Calculated properties

Compound	System	Functional	Remark	ω$_{soft}$ (E ∥ a) [cm⁻¹]	Wavenumber of the soft transverse optical phonon polarised along b [cm⁻¹]	Soft-mode frequency (E ∥ c) [cm⁻¹]	Relative weight of the soft mode in the phonon part of the permittivity (E ∥ a)	Soft-mode fraction of the ionic dielectric tensor component ε$_{ion}$,bb	Soft-mode dielectric strength normalised to the sum over all polar phonons (E ∥ c)
perovskite (SrTiO$_3$)_8 containing 2 substitutional Zr at Ti positions	one SQS realization, cell and ions fully relaxed at 0 GPa, Cc, axes a$_{pc}$ ≤ b$_{pc}$ ≤ c$_{pc}$	r2SCAN+rVV10	this method missed its lab check; the cell is polar, so this may be a frozen ferroelectric's response; omits the quantum motion that keeps real SrTiO3 non-polar	50	50	137	0.23	0.23	0.14
rutile TiO2 with 2 Al for Ti and 1 O vacancy in 8 formula units	lowest arrangement found, (110) film clamped to the lattice of MoO2, space group P1, the ideal rutile cell's axes a ≤ b	DFT-PBEsol	the same calculation in r2SCAN+rVV10 missed its lab check; the cell is polar, so this may be a frozen ferroelectric's response; r2SCAN+rVV10 missed a lab check of how strain shifts anatase's soft mode; undoped rutile TiO2 comes out much too soft	84	84	126	0.47	0.47	0.27